First-principles data

chromium–tungsten neutral-atom pair in isolation, pair energy minus the sum of the isolated-atom energies, lowest state found by scalar-relativistic LDA (remark: not checked against measurements) → E_int at R = 0.7 Å 655.2 eV, E_int at R = 0.8 Å 362.9 eV, E_int at R = 0.9 Å 204.5 eV
helium–ruthenium neutral-atom pair in isolation, pair energy minus the sum of the isolated-atom energies, lowest state found by scalar-relativistic MP2 (remark: not checked against measurements; less sure, as one determinant describes the pair poorly) → E_int at R = 0.2 Å 1765.1 eV
scandium–iodine neutral-atom pair in isolation, pair energy minus the sum of the isolated-atom energies, lowest state found by scalar-relativistic Hartree-Fock (remark: not checked against measurements) → E_int at R = 0.25 Å 11328.2 eV, E_int at R = 0.3 Å 7319.3 eV, E_int at R = 0.35 Å 4945.5 eV, E_int at R = 0.4 Å 3480.6 eV, E_int at R = 0.45 Å 2538.7 eV, E_int at R = 0.5 Å 1896.4 eV
an isolated pair of neutral H and Re atoms, lowest electronic state found, relative to the separate atoms by scalar-relativistic r2SCAN (remark: not checked against measurements; lacks spin-orbit coupling, which matters here) → E_int at R = 0.45 Å 178.4 eV, E_int at R = 0.5 Å 131.1 eV, E_int at R = 0.6 Å 73.07 eV, E_int at R = 0.7 Å 41.98 eV, E_int at R = 0.8 Å 24.34 eV, E_int at R = 0.9 Å 13.81 eV